Computed values

- Ti2PbC in #194, averaged over orientations, single crystal with fully diffuse surfaces: PBEsol + a Boltzmann size-effect model (remark: not checked against measurements; its bulk resistivity comes from a calculation that missed its lab check) thin-film resistivity at 295 K and 5 nm thickness 42.9 μΩ cm, thin-film resistivity at 295 K and 10 nm thickness 33.7 μΩ cm, thin-film resistivity at 295 K and 20 nm thickness 28.9 μΩ cm, thin-film resistivity at 295 K and 50 nm thickness 26.2 μΩ cm